Calculated properties

Q: What does r2SCAN+SOC give for the (100) surface of FrNaH2 (P4/nmm) (13.5 Å film)?
A: The ionisation energy is 3.82 eV.

Q: What does LDA give for a neutral Cd vacancy (V_Cd) (site 1 of 3) in Cd5Se3Te2 (I-4m2) (30-atom supercell, referenced to the pure elements) (remark: doubtful: it includes the strain energy of another functional's geometry)?
A: The E_f is 2.69 eV.

Q: What does HSE06 give for the (010) surface of Nb3Mo2Ru (Cmmm) (film 20.2 angstroms in thickness)?
A: The N(E) within ~0.2 eV of E_F is 0.491 states/eV per atom.

Q: What does LDA give for a neutral Al-on-Ti antisite (Al_Ti) in D019 titanium trialuminide (calculated in a cell of 48 atoms)?
A: The N(E) within ~0.4 eV of E_F is 0.541 states/eV per atom.

Task: estimate the r2SCAN result for the (010) surface of PtPdSi (Amm2) (film 14.9 angstroms in thickness) (remark: doubtful: the cells may differ in a second way, such as a distortion that only some of them made, so their differences needn't come from the stated change).
Answer: surface energy per unit area 1.83 J m⁻²

Task: estimate the r2SCAN+D3(BJ) result for a free-standing 2D crystal of TaSn3S8 (C2/m) (1L nanosheet).
Answer: mean nearest-neighbour distance 2.515 Å, vertical distance between the top and bottom atoms 3.038 Å, lattice constant a 3.578 Å and b-axis lattice constant 12.83 Å

Task: estimate the HSE06 result for substitutional Sn on the Bi site (Sn_Bi) in Ba2In2Bi2P (C2/m) (on 1 of 8 sublattice sites) (remark: doubtful).
Answer: substitutional energy 0.24 eV

Task: estimate the r2SCAN result for NbV4Fe5 (P4/mmm) (remark: doubtful; without LO-TO splitting).
Answer: highest Γ-point phonon frequency 299 cm^-1

Q: What does r2SCAN give for the (010) surface of MgSbSe2I (C2/m) (film 8.1 angstroms in thickness)?
A: The surface energy per unit area is 0.33 J m⁻².

Task: estimate the OFR2 result for substitutional Sc on the Yb site (Sc_Yb) in inverse perovskite Yb3PbO (with 16.7% scandium).
Answer: N(E) within ~0.4 eV of E_F 0.466 states/eV per atom

Q: What does GAM give for the (100) surface of Ag2CuSnSe4 (I-4) (film 11.7 angstroms in thickness)?
A: The ionisation energy is 4.99 eV.

Task: estimate the EAM (force field) result for Pt7Pd2 (P-31m).
Answer: C44 57.26 GPa, Poisson's ratio (Voigt–Reuss–Hill average) 0.394, longitudinal wave speed c_L in a polycrystal 4.333 km s⁻¹, transverse acoustic velocity v_T in polycrystalline form 1.811 km s⁻¹ and θ_D from elastic constants 247.8 K